Relaxed structures from a DFT study of Li on Zn's site at the perfect screw dislocation in ZnS (F-43m)

They can include metastable forms and reference structures, such as a clean host or a free molecule. Learned potentials proposed many of the starting structures, and made any amorphous part.

The defect in the dipole's cell (LiS288Zn287, charge -1), relaxed in r2SCAN:
576
Lattice="20.1315 -18.6379 1.9058 19.5898 18.6379 -1.9058 0 0 15.2456" pbc="T T T"
Zn 27.186 9.741 -0.751
Zn 24.978 6.634 -0.661
Zn 13.943 9.667 -0.68
S 24.98 8.97 -0.607
S 13.945 11.992 -0.627
S 22.779 5.849 -0.545
Zn 18.36 6.575 -0.532
S 18.362 8.908 -0.537
Zn 20.556 9.704 -0.514
S 20.55 12.037 -0.395
Zn 16.131 12.777 -0.433
Zn 22.742 12.833 -0.433
S 16.101 15.101 -0.185
S 22.698 15.163 -0.204
Zn 18.276 15.905 -0.131
S 1.88 -0.383 0.166
Zn 4.058 0.426 0.216
Zn 37.167 0.353 0.25
S 34.985 -0.451 0.339
Zn 11.923 -2.744 0.398
S 8.47 -0.351 0.409
S 4.03 2.749 0.443
Zn 32.716 3.439 0.636
Zn 6.22 3.538 0.618
S 29.783 -3.51 0.696
Zn 30.495 0.32 0.739
S 6.224 5.863 0.666
Zn 29.687 -5.798 0.84
S 30.514 2.668 0.836
S 32.711 5.782 0.783
Zn 8.432 6.613 0.886
Zn 28.294 6.609 1.016
Zn 10.64 9.691 0.973
Zn 9.796 -5.764 1.126
S 10.656 2.679 1.066
S 12.852 5.779 1.125
S 28.29 8.949 1.128
Zn 10.636 0.353 1.158
S 26.085 5.863 1.229
S 15.055 8.886 1.239
S 7.593 -6.558 1.306
Zn 12.866 3.445 1.269
Zn 26.089 3.525 1.262
Zn 15.054 6.556 1.281
Zn 23.867 9.735 1.315
S 9.809 -3.43 1.361
S 28.323 -0.386 1.426
S 17.284 2.682 1.441
S 23.892 2.75 1.447
S 19.471 5.814 1.38
Zn 21.668 6.61 1.362
S 21.669 8.944 1.384
Zn 17.25 9.675 1.366
Zn 19.479 3.481 1.483
S 17.246 12.004 1.469
S 23.861 12.069 1.45
Zn 19.433 12.803 1.524
Zn 31.804 -2.804 1.578
Zn 5.292 -2.665 1.635
S 15.129 -0.459 1.567
S 21.743 -0.381 1.729
Zn 17.317 0.352 1.652
Zn 23.934 0.418 1.657
Zn 21.574 15.937 1.732
S 19.393 15.13 1.754
S 19.661 -3.509 2.058
Zn 15.259 -2.764 2.072
Zn 21.851 -2.701 2.075
S 5.168 -0.359 2.104
S 38.302 -0.414 2.124
Zn 0.762 0.392 2.094
S 26.28 -3.45 2.211
Zn 19.747 -15.155 2.32
S 17.519 -6.636 2.345
Zn 19.712 -5.835 2.285
S 13.085 -3.558 2.309
Zn 28.462 -2.659 2.301
Zn 33.833 0.308 2.299
Zn 7.338 0.449 2.318
S 17.557 -15.953 2.368
S 19.745 -12.823 2.427
Zn 21.94 -12.024 2.439
S 21.943 -9.694 2.423
Zn 17.525 -8.967 2.445
S 24.137 -6.567 2.355
Zn 15.323 -12.087 2.53
Zn 24.143 -8.896 2.488
Zn 26.348 -5.781 2.46
S 31.668 -0.522 2.516
S 33.831 2.656 2.511
S 7.335 2.765 2.535
S 15.327 -9.753 2.577
Zn 13.108 -5.873 2.551
S 28.561 -9.696 2.683
Zn 31.604 6.576 2.715
S 30.784 -6.629 2.789
Zn 29.403 3.469 2.781
S 9.541 5.812 2.824
Zn 10.904 -8.921 2.861
Zn 9.539 3.481 2.927
S 29.401 5.812 2.891
S 11.747 8.897 2.909
S 10.904 -6.583 2.986
Zn 11.749 6.57 3.01
Zn 24.977 6.633 3.146
Zn 13.95 9.654 3.139
Zn 27.185 9.74 3.059
Zn 32.973 -5.885 3.188
Zn 6.473 -5.787 3.244
S 11.806 -0.521 3.214
S 13.969 2.65 3.207
S 27.199 2.752 3.155
S 16.162 5.78 3.203
S 24.979 8.969 3.203
S 13.955 11.977 3.201
Zn 27.216 0.421 3.339
Zn 16.167 3.446 3.325
Zn 22.784 3.515 3.347
S 22.777 5.849 3.265
Zn 18.359 6.576 3.279
S 18.361 8.909 3.274
Zn 20.555 9.705 3.296
Zn 8.592 -2.621 3.42
Zn 13.983 0.309 3.423
S 20.589 2.719 3.401
S 20.549 12.037 3.416
Zn 16.138 12.772 3.385
Zn 22.741 12.834 3.377
S 32.972 -3.572 3.46
S 6.422 -3.449 3.492
S 18.44 -0.417 3.588
S 25.031 -0.359 3.588
Zn 20.629 0.39 3.611
S 16.107 15.094 3.64
S 22.697 15.164 3.607
Zn 35.129 -2.761 3.657
Zn 18.28 15.904 3.686
Zn 18.552 -2.735 3.941
S 16.37 -3.544 3.997
S 22.97 -3.473 4.011
S 1.88 -0.382 3.977
Zn 4.058 0.427 4.027
Zn 25.164 -2.666 4.069
Zn 37.174 0.353 4.062
S 20.863 -15.919 4.213
S 20.823 -6.6 4.204
Zn 16.411 -5.867 4.247
Zn 23.022 -5.801 4.238
Zn 11.922 -2.745 4.208
S 34.994 -0.455 4.153
S 8.469 -0.351 4.221
Zn 16.435 -15.192 4.295
Zn 23.052 -15.117 4.258
S 23.051 -12.788 4.348
Zn 18.631 -12.062 4.339
S 18.635 -9.729 4.348
Zn 20.832 -8.931 4.321
S 4.031 2.751 4.255
S 16.435 -12.855 4.42
S 25.252 -9.668 4.413
S 14.219 -6.652 4.446
S 27.457 -6.558 4.412
S 29.681 -3.448 4.42
Zn 32.72 3.442 4.448
Zn 6.221 3.54 4.429
Zn 25.248 -11.997 4.463
Zn 14.218 -8.981 4.496
Zn 30.503 0.338 4.546
S 6.225 5.866 4.477
Zn 27.461 -8.89 4.56
Zn 29.665 -5.771 4.625
S 30.516 2.677 4.648
S 32.711 5.784 4.595
S 12.01 -9.722 4.737
Zn 8.434 6.616 4.699
Zn 28.293 6.607 4.824
Zn 10.635 9.716 4.778
Zn 9.795 -5.764 4.937
S 10.656 2.678 4.878
S 12.854 5.775 4.942
S 28.289 8.947 4.938
Zn 10.636 0.352 4.969
S 26.084 5.86 5.036
S 7.592 -6.558 5.117
Zn 12.867 3.441 5.083
Zn 26.086 3.525 5.07
Zn 15.057 6.551 5.096
S 15.06 8.88 5.057
Zn 23.866 9.737 5.123
S 9.809 -3.431 5.172
S 19.47 5.815 5.191
Zn 21.666 6.61 5.172
S 21.669 8.944 5.194
Zn 17.253 9.672 5.181
S 28.33 -0.364 5.266
S 17.283 2.682 5.252
S 23.89 2.75 5.255
Zn 19.477 3.482 5.293
S 17.249 12 5.285
S 23.861 12.071 5.26
Zn 19.435 12.802 5.338
Zn 31.774 -2.753 5.359
Zn 5.291 -2.664 5.446
S 15.127 -0.459 5.378
S 21.738 -0.382 5.538
Zn 17.315 0.351 5.462
Zn 23.925 0.421 5.477
Zn 21.576 15.936 5.544
S 19.396 15.128 5.568
S 19.665 -3.508 5.867
Zn 15.257 -2.764 5.883
Zn 21.855 -2.702 5.888
S 5.168 -0.358 5.916
S 38.304 -0.415 5.938
Zn 0.764 0.392 5.907
S 26.283 -3.445 6.035
Zn 19.748 -15.154 6.131
Zn 19.713 -5.835 6.097
S 13.084 -3.558 6.12
Zn 33.835 0.306 6.109
Zn 7.338 0.45 6.129
S 17.557 -15.953 6.179
S 19.745 -12.823 6.238
S 21.943 -9.693 6.234
S 17.52 -6.636 6.156
S 24.135 -6.566 6.169
Zn 28.461 -2.629 6.157
Zn 15.324 -12.086 6.342
Zn 21.94 -12.024 6.251
Zn 17.526 -8.966 6.256
Zn 24.143 -8.896 6.303
Zn 26.342 -5.779 6.286
S 31.663 -0.517 6.321
S 33.83 2.653 6.322
S 7.335 2.767 6.346
S 15.328 -9.752 6.388
Zn 13.107 -5.874 6.362
S 28.562 -9.691 6.497
Zn 31.605 6.579 6.528
S 30.768 -6.594 6.577
Zn 29.399 3.475 6.595
S 9.542 5.814 6.634
Zn 10.903 -8.922 6.672
Zn 9.539 3.482 6.738
S 29.4 5.817 6.702
S 11.742 8.91 6.712
S 10.903 -6.584 6.796
Zn 11.747 6.58 6.818
Zn 13.946 9.661 6.948
Zn 27.185 9.742 6.869
Zn 32.966 -5.871 6.997
S 11.806 -0.522 7.026
S 13.971 2.648 7.02
S 27.192 2.764 6.966
S 16.165 5.777 7.017
Zn 24.974 6.638 6.951
S 24.978 8.973 7.011
S 13.948 11.984 7.007
Zn 6.473 -5.786 7.054
Zn 16.169 3.444 7.139
S 22.776 5.85 7.074
Zn 18.361 6.574 7.092
S 18.364 8.906 7.088
Zn 20.558 9.704 7.109
Zn 8.592 -2.62 7.231
Zn 13.984 0.308 7.236
Zn 27.204 0.437 7.174
S 20.587 2.719 7.21
Zn 22.78 3.516 7.157
S 20.552 12.035 7.229
Zn 16.133 12.773 7.195
Zn 22.743 12.833 7.19
S 32.941 -3.56 7.254
S 6.423 -3.448 7.302
S 18.436 -0.417 7.397
S 25.023 -0.357 7.4
Zn 20.624 0.389 7.421
S 16.099 15.095 7.447
S 22.7 15.163 7.418
Zn 35.108 -2.764 7.468
Zn 18.273 15.902 7.496
Zn 18.551 -2.736 7.75
S 16.369 -3.544 7.806
S 22.971 -3.471 7.822
S 1.88 -0.383 7.79
Zn 4.058 0.427 7.839
Zn 25.167 -2.663 7.903
Zn 37.17 0.351 7.875
S 20.864 -15.919 8.024
S 20.823 -6.6 8.016
Zn 11.923 -2.744 8.02
S 34.989 -0.456 7.965
S 8.47 -0.35 8.032
Zn 16.434 -15.193 8.107
Zn 23.052 -15.117 8.07
Zn 20.832 -8.93 8.134
Zn 16.41 -5.867 8.058
Zn 23.021 -5.799 8.056
S 4.031 2.75 8.066
S 16.435 -12.856 8.231
S 23.051 -12.788 8.159
Zn 18.631 -12.063 8.151
S 18.635 -9.73 8.16
S 25.252 -9.667 8.226
S 27.453 -6.556 8.226
S 29.655 -3.428 8.212
Zn 6.221 3.539 8.24
Zn 25.248 -11.996 8.275
Zn 14.218 -8.98 8.307
S 14.218 -6.651 8.256
Zn 32.72 3.443 8.261
S 6.225 5.865 8.288
Zn 27.459 -8.887 8.375
Zn 29.659 -5.754 8.433
Zn 30.472 0.347 8.382
S 32.712 5.786 8.406
S 12.01 -9.72 8.548
S 30.513 2.685 8.46
Zn 8.434 6.616 8.51
Zn 28.293 6.614 8.636
Zn 10.631 9.727 8.585
Zn 9.796 -5.764 8.748
S 10.656 2.679 8.689
S 12.853 5.779 8.75
S 28.29 8.954 8.748
Zn 10.636 0.353 8.781
S 26.08 5.88 8.843
S 7.592 -6.557 8.927
Zn 12.867 3.445 8.893
Zn 26.073 3.549 8.873
Zn 15.056 6.554 8.906
S 15.058 8.883 8.865
Zn 23.868 9.735 8.937
S 9.809 -3.43 8.983
S 19.473 5.813 9.004
Zn 21.669 6.609 8.985
S 21.671 8.943 9.007
Zn 17.252 9.673 8.991
S 28.316 -0.364 9.073
S 17.285 2.681 9.065
S 23.885 2.753 9.063
Zn 19.48 3.48 9.108
S 17.249 12.001 9.094
S 23.863 12.069 9.073
Zn 19.435 12.801 9.148
Zn 31.759 -2.745 9.174
S 15.129 -0.459 9.19
Zn 5.293 -2.664 9.257
S 21.729 -0.383 9.346
Zn 17.317 0.35 9.276
Zn 23.917 0.421 9.293
S 19.397 15.128 9.375
Zn 21.577 15.936 9.354
S 19.659 -3.51 9.676
Zn 15.259 -2.764 9.695
Zn 21.849 -2.702 9.697
S 5.168 -0.358 9.727
Zn 0.76 0.39 9.718
S 26.29 -3.438 9.847
S 38.3 -0.417 9.75
Zn 19.747 -15.156 9.943
Zn 19.711 -5.835 9.909
S 13.085 -3.557 9.932
Zn 33.825 0.306 9.921
Zn 7.338 0.45 9.94
S 17.557 -15.955 9.99
S 19.745 -12.824 10.049
S 21.943 -9.693 10.046
S 17.518 -6.637 9.967
S 24.134 -6.565 9.982
Zn 28.489 -2.638 10.038
Zn 21.94 -12.024 10.063
Zn 17.525 -8.966 10.068
Zn 24.143 -8.893 10.116
Zn 26.341 -5.767 10.105
S 31.657 -0.511 10.134
S 33.831 2.655 10.133
Zn 15.325 -12.085 10.154
S 15.328 -9.751 10.199
Zn 13.108 -5.873 10.174
S 7.335 2.767 10.157
S 28.561 -9.693 10.307
Zn 31.607 6.584 10.339
S 30.759 -6.587 10.382
Zn 29.397 3.487 10.407
S 9.541 5.815 10.445
Zn 10.904 -8.918 10.484
Zn 9.539 3.483 10.549
S 29.402 5.83 10.512
S 11.742 8.912 10.517
S 10.904 -6.581 10.607
Zn 11.747 6.583 10.627
Zn 27.186 9.742 10.683
Zn 32.955 -5.862 10.803
S 11.807 -0.521 10.838
S 13.971 2.65 10.83
S 27.183 2.807 10.761
S 16.165 5.779 10.828
Zn 24.978 6.636 10.771
S 24.98 8.972 10.826
Zn 13.945 9.665 10.756
S 13.947 11.987 10.811
Zn 6.474 -5.787 10.866
S 22.779 5.85 10.888
Zn 18.362 6.574 10.903
S 18.364 8.907 10.899
Zn 20.558 9.704 10.921
Zn 8.593 -2.62 11.043
Zn 13.985 0.309 11.047
Zn 27.185 0.488 10.964
S 20.592 2.718 11.025
Zn 16.169 3.446 10.95
Zn 22.786 3.515 10.972
S 20.551 12.036 11.04
Zn 16.131 12.775 11.002
Zn 22.743 12.833 11.001
S 32.937 -3.556 11.059
S 6.424 -3.449 11.114
S 18.439 -0.417 11.212
S 25.015 -0.361 11.2
Zn 20.63 0.387 11.237
S 16.108 15.097 11.249
S 22.699 15.163 11.23
Zn 35.098 -2.765 11.278
Zn 18.279 15.904 11.303
S 16.37 -3.543 11.619
S 22.958 -3.472 11.624
Zn 18.553 -2.736 11.562
S 1.88 -0.383 11.601
Zn 25.171 -2.68 11.731
Zn 37.164 0.349 11.687
Zn 4.058 0.427 11.651
S 20.862 -15.92 11.836
S 20.821 -6.602 11.826
Zn 11.924 -2.743 11.832
S 34.983 -0.456 11.777
S 8.47 -0.35 11.843
Zn 16.435 -15.193 11.917
Zn 23.051 -15.119 11.881
Zn 20.832 -8.931 11.945
Zn 16.412 -5.866 11.869
Zn 23.02 -5.795 11.869
S 4.031 2.75 11.877
S 16.436 -12.856 12.042
S 23.05 -12.791 11.971
Zn 18.632 -12.063 11.962
S 18.635 -9.731 11.971
S 25.251 -9.672 12.036
S 27.452 -6.562 12.034
S 29.622 -3.409 12.03
Zn 25.248 -11.998 12.086
Zn 14.22 -8.977 12.119
S 14.219 -6.649 12.068
Zn 6.221 3.539 12.052
Zn 32.727 3.453 12.07
S 6.225 5.864 12.1
Zn 27.458 -8.883 12.185
Zn 29.643 -5.701 12.228
Zn 30.438 0.374 12.198
S 32.717 5.795 12.217
S 30.524 2.711 12.268
Zn 8.434 6.618 12.321
S 12.012 -9.715 12.359
Zn 10.634 9.731 12.389
S 10.656 2.68 12.5
Zn 28.295 6.612 12.451
Zn 9.796 -5.763 12.56
Zn 10.637 0.354 12.592
S 12.853 5.78 12.559
S 28.291 8.952 12.562
S 7.593 -6.557 12.74
Zn 12.866 3.446 12.703
Zn 26.088 3.535 12.702
S 26.085 5.872 12.663
Zn 15.055 6.556 12.716
S 15.056 8.886 12.675
Zn 23.868 9.735 12.75
S 9.81 -3.43 12.795
S 28.299 -0.306 12.797
S 19.473 5.814 12.815
Zn 21.67 6.609 12.798
S 21.67 8.944 12.819
Zn 17.25 9.674 12.801
S 17.286 2.682 12.877
S 23.893 2.752 12.879
Zn 19.481 3.48 12.919
S 17.247 12.003 12.904
S 23.862 12.069 12.885
Zn 31.691 -2.754 12.962
S 15.13 -0.458 13.002
Zn 19.434 12.802 12.959
Zn 5.293 -2.665 13.069
Zn 17.318 0.351 13.088
Zn 23.931 0.418 13.095
S 21.739 -0.383 13.163
S 19.396 15.129 13.187
Zn 21.576 15.936 13.166
S 19.661 -3.509 13.49
Zn 15.26 -2.764 13.506
Zn 21.854 -2.705 13.505
S 5.168 -0.359 13.538
Zn 0.761 0.391 13.529
S 26.28 -3.444 13.631
S 38.301 -0.415 13.559
Zn 19.712 -5.835 13.719
S 13.086 -3.557 13.743
Zn 33.817 0.305 13.732
S 17.555 -15.956 13.802
Zn 19.745 -15.157 13.754
S 17.519 -6.635 13.779
S 24.13 -6.577 13.791
Zn 7.338 0.45 13.752
S 19.743 -12.826 13.861
Zn 21.938 -12.027 13.874
S 21.94 -9.698 13.857
Zn 17.527 -8.965 13.879
Zn 24.14 -8.898 13.925
Zn 26.329 -5.732 13.89
Li 28.485 -2.545 13.89
S 31.641 -0.505 13.939
S 33.829 2.655 13.944
Zn 15.328 -12.081 13.965
S 15.33 -9.748 14.011
Zn 13.109 -5.872 13.985
S 7.335 2.766 13.969
S 28.563 -9.692 14.117
S 30.763 -6.585 14.182
Zn 29.401 3.476 14.219
Zn 31.606 6.58 14.151
Zn 10.904 -8.919 14.296
S 9.541 5.814 14.257
S 29.402 5.82 14.328
S 11.741 8.91 14.328
S 10.904 -6.581 14.42
Zn 9.539 3.482 14.36
Zn 11.747 6.581 14.436
Zn 32.955 -5.85 14.605
S 11.806 -0.521 14.649
S 13.97 2.65 14.641
S 27.196 2.768 14.593
S 16.163 5.78 14.638
Zn 6.473 -5.787 14.678
Zn 27.223 0.424 14.724
S 32.952 -3.542 14.839
S 20.592 2.719 14.837
Zn 16.168 3.446 14.76
Zn 22.788 3.514 14.782
S 6.423 -3.449 14.926
Zn 8.592 -2.621 14.855
Zn 13.984 0.31 14.858
S 18.441 -0.417 15.024
S 25.034 -0.354 15.017
Zn 20.632 0.388 15.047
Zn 35.11 -2.758 15.074
S 16.371 -3.543 15.431
S 22.956 -3.474 15.447
Zn 18.554 -2.735 15.374
Zn 25.161 -2.684 15.451
S 20.863 -15.92 15.647
S 20.82 -6.603 15.639
Zn 16.432 -15.194 15.73
Zn 23.052 -15.118 15.692
Zn 16.411 -5.867 15.681
Zn 23.02 -5.8 15.668
S 23.05 -12.79 15.782
Zn 18.631 -12.064 15.774
S 18.634 -9.731 15.783
S 25.253 -9.671 15.847
Zn 20.831 -8.932 15.755
S 27.463 -6.556 15.838
S 16.435 -12.856 15.854
Zn 25.248 -11.997 15.897
Zn 14.219 -8.979 15.93
S 14.219 -6.65 15.88
Zn 27.458 -8.88 15.991
S 12.011 -9.718 16.171
